Cu substituting for Si (next to 3 Ni and 6 Pd) in PdNiSi (P31m) (1 in 9) was studied in LDA, where its density of states within about 0.4 eV of the Fermi level equals 0.371 states/eV per atom.
trigonal ordered Hf0.5Zr0.5N (P-3m1, #164) was studied in rSCAN, where its density of states within about 0.4 eV of the Fermi level equals 0.309 states/eV per atom.
Within GGA-PBEsol, neutral W on the Mo site (W_{Mo}) in hexagonal WMo2TaN4 (P-6m2, #187) (32-atom cell) is found to have a density of states within about 0.4 eV of the Fermi level of 0.331 states/eV per atom.
The neutral vanadium vacancy (Vac_{V}) in K2NiF4-type Sr2VO4 (35-atom cell) was studied in GGA-PBEsol (remark: doubtful: the average over energy may be far from the value at the Fermi level itself, and can even change the other way), where its density of states within about 0.4 eV of the Fermi level equals 0.018 states/eV per atom.